First-principles data

r²SCAN+rVV10//rev-vdW-DF2 run on the reaction CH2CHCHCHCCH* → CHCHCHCHCCH* + H* on Al-terminated θ-CuAl2(001) (remark: not checked against measurements) finished: ΔEr (each adsorbed species calculated separately) = 0.09 eV
RPBE//r²SCAN+rVV10 run on Ru(0001) with 4.0 Cl per nm² on its terrace, etch step *RuCl3 + *Cl → RuCl4(g) (the Ru is an adatom, and takes Cl from the terrace), 1.01 nm² cell (remark: not checked against measurements; a structure isn't fully relaxed; its electronic state is in doubt; the open-shell product is less sure) finished: reaction energy to the separated products = 3.26 eV
rev-vdW-DF2//r²SCAN+rVV10 run on a-HfO2 (6.7 OH/nm²), reaction O-H* + HfI4 → O-HfI3* + HI at a full inhibitor layer of bis(dimethylamino)dimethylsilane (bound by SiMe2(NMe2)2 + H* → SiC4H12N* + C2H7N; 1.7 per nm²), in-plane cell area 1.19 nm² (remark: not checked against measurements; one patch of a glass that a learned potential made; other bonds change too) finished: ΔEr for forming the adsorbed products from the non-interacting reactants = -2.30 eV
RPBE//rev-vdW-DF2 run on the reaction CH3CH2CHCH2* → CH3CHCHCH2* + H* on Ir(211) (remark: not checked against measurements) finished: ΔEr (each adsorbed species calculated separately) = -0.80 eV
rev-vdW-DF2 on r²SCAN+rVV10 geometries run on a-Si2N2O, reaction Si-N + H2O → Si-OH + H-N of one molecule with one Si-N bond, single 1.88 Å bond picked for low TS energy, attacked Si 4-fold coordinated by N, leaving N 3-fold coordinated by Si with its other bonds at 89° and 156° to this one (remark: the same calculation in r2SCAN+rVV10 missed its lab check on reaction energies; a learned potential made the glass) finished: energy of reaction from the separated gas molecule and glass, negative when energetically favored = -0.99 eV
RPBE//rev-vdW-DF2 run on loss of one H atom from adsorbed CH3CHCHC to the surface, forming CH2CHCHC* and H*, on Si-terminated TiSi2 (C54) (111) (remark: not checked against measurements; the surface itself rearranges) finished: ΔEr (each adsorbed species calculated separately) = 0.25 eV
ωB97M-V//r²SCAN+rVV10 run on amorphous SiO2 with 4.1 OH per nm², reaction O-[C5H13O2Si]* + Hf(MeCp)2Me(OMe) → O-Hf(MeCp)2(OMe)* + [C5H13O2Si]Me (Hf(MeCp)2Me(OMe) = methoxo(methyl)bis(methylcyclopentadienyl)hafnium) at a full inhibitor layer of trimethoxy(propyl)silane (bound by Si(nPr)(OMe)3 + H* → SiC5H13O2* + CH4O; 2.8 per nm²), less one molecule per cell,, 1.45 nm² cell (remark: not checked against measurements; one patch of a glass that a learned potential made; the separated products may be too high; the slab has a lower form) finished: reaction energy to the fully separated products, referenced to the separated reactants = -0.55 eV
r²SCAN+rVV10//rev-vdW-DF2 run on bond-breaking step MoF5* → MoF4* + F* on boron-precovered molybdenum (110), 23.2 B nm⁻², slab cell with a surface area of 1.12 nm² (remark: this method puts whole depositions too far uphill; a ligand has nearly left the adsorbed molecule; an adsorbed state may be short-lived) finished: ΔEr (each adsorbed species calculated separately) = -1.37 eV